DFT results

Compound & Case & Functional & Result \\
\hline
the reactant complex of the gas-phase ligand exchange HfH2I2 + SiH4 → HfH3I + SiH3I & singlet & ωB97X-D3(BJ) & Hf–I distance (bond broken in the reaction) 2.66 angstrom; Mayer bond order of the reaction's scissile Hf–I bond 1.16; Si–H distance (bond broken in the reaction) 1.50 angstrom; Mayer bond order of the reaction's scissile Si–H bond 0.76; Hf-H internuclear distance for the bond formed in going from reactants to products 2.22 angstrom; MBO of the Hf–H bond that forms in the reaction 0.16 \\
the gas-phase protolysis Hf(CH3O)3I + HI → Hf(CH3O)2I2 + CH3OH & - & ωB97X-D3(BJ) & Hf-I bond length in the first product (bond formed by the reaction) 2.70 angstrom; Hf-I Mayer BO (bond formed, product 1) 1.04; partial atomic charge (Hirshfeld) on Hf in product 1 0.65 e; interatomic distance R(H-O) of the newly created bond in the second product 0.96 angstrom; MBO(H–O) for the new bond in the second product 0.98 \\
the gas-phase protolysis Hf(OH)3I + H2O → Hf(OH)4 + HI & - & ωB97X-D3(BJ) & bond length r(Hf–I) (reactant 1, reacting bond) 2.72 angstrom; Mayer bond order (MBO) of the reactive Hf–I bond in the first reactant 0.97; q$_{Hirshfeld}$(Hf) in the first reactant 0.78 e; r(H-O) for the reacting bond of reactant 2 0.96 angstrom; Mayer's bond order for the reacting hydrogen-oxygen bond in the second-listed reactant 1.00 \\
HfI4···(CH3)2NNH2 reactant complex on the gas-phase protonolysis pathway to Hf(CH3N(CH3)NH)I3 + HI & calculated as a singlet & ωB97X-D3(BJ) & Hf–I distance (bond broken in the reaction) 2.75 angstrom; Mayer bond order of the reaction's scissile Hf–I bond 0.98; H–N distance (bond broken in the reaction) 1.02 angstrom; Mayer bond order of the reaction's scissile H–N bond 0.94; Hf-N internuclear distance for the bond formed in going from reactants to products 2.35 angstrom; MBO of the Hf–N bond that forms in the reaction 0.73 \\